Simulation summary

Compound  Symmetry  Case  Theory  Result  lab value
Al1 Cu6 Sn1  #25  -  SevenNet-0 (machine-learned potential)  formation enthalpy -0.1 eV atom⁻¹  -
Ge1 Li2 Mo1 O6  #148  sheared by +1.5% between the [112̄0] and [11̄00] axes  GGA-PBEsol  ⟨dNN⟩ 1.905 Å; minimum distance from O to its nearest neighbors 1.882 Å; longest O–X distance (X = first-shell neighbor) 1.977 Å  -
Au3 Cu3 Sb1 Sn5  #156  -  MACE-MPA-0 (machine-learned potential)  elastic constant C44 21.05 GPa; Voigt-Reuss-Hill Poisson ratio ν_VRH 0.384; longitudinal sound velocity vl (polycrystalline) 3.108 km s⁻¹; S-wave velocity of the polycrystalline material 1.349 km s⁻¹; Debye temperature (elastic) 162.5 K  -
lithium sulphate (Li₂SO₄)  #70  -  GGA-PBE  average ε∞ 2.532; directionally averaged long-wavelength refractive index 1.591  Li2SO4 (phase not stated): refractive index = 1.465 (single value listed)
Ge1 O6 Sn1 Zn2  #146  biaxially strained by -0.75% in the (0001) plane  rigid-ion Morse (force field)  V/N 10 Å³ per atom  -
Pt1 Sc1 Sn2  #123  -  MACE-MPA-0 (machine-learned potential)  V/N 20 Å³ per atom  -
elemental selenium (Se)  #152  (0001) in-plane biaxial strain of +2%, no out-of-plane cell relaxation  PBE+D3(BJ)  ⟨dNN⟩ 2.438 Å; minimum distance from Se to its nearest neighbors 2.438 Å; longest Se–X distance (X = first-shell neighbor) 2.438 Å  -
14H-carborundum  -  biaxially strained by -1.6% in the (0001) plane  PBE+D3(BJ)  theoretical direct gap Eg,dir 2.879 eV  unstrained SiC (3C, F-43m): smallest direct gap = 6.0 eV (298 K)
BC8 carbon  -  -  GW (G0W0 from PBE)  theoretical direct gap Eg,dir 3.693 eV  C (diamond, Fd-3m): smallest direct gap = 7.3 eV (Γ25'v to Γ15c)
Ni2 Re1 Si1  #225  -  GGA-PBEsol  DOS near EF (about ±0.2 eV) 1.180 states/eV per atom; average Fermi velocity 2.540 10⁵ m/s; near-EF spin polarization -3.16 %  -
γ-titanium monohydride  #131  biaxially strained by +2.4% in the (001) plane  TPSS  theoretical band-gap energy 0.0 eV  -
Al1 In2 N5 Y2  #166  biaxially strained by +3% in the (0001) plane  GGA-PBEsol  lattice parameter a 3.401 Å; cell length c 38.73 Å; mass density 6.477 g/cc; ⟨dNN⟩ 2.334 Å; minimum distance from N to its nearest neighbors 2.251 Å; longest N–X distance (X = first-shell neighbor) 2.395 Å  -
ordered W₀.₅Mo₀.₅N  #44  biaxially strained by +3.6% in the (001) plane  GGA-PBE  lattice parameter a 2.974 Å; unit cell dimension b 5.957 Å; cell length c 4.862 Å; mass density 11.87 g/cc; ⟨dNN⟩ 2.189 Å; minimum distance from W to its nearest neighbors 2.224 Å  -
Ag1 Na3 O1  #221  biaxially strained by -1.6% in the (001) plane  HSE06@PBE  theoretical direct gap Eg,dir 1.378 eV  -
ordered Cd₀.₅Zn₀.₅S  #187  -  MACE-MPA-0 (machine-learned potential)  V/N 23 Å³ per atom  -
Ga2 N1 P1  #115  [100] axis strained by -3.6%, remaining dimensions unchanged  GGA-PBE  frequency of the lowest Γ-point optical mode (negative values denote imaginary frequencies) 125.5 1/cm  -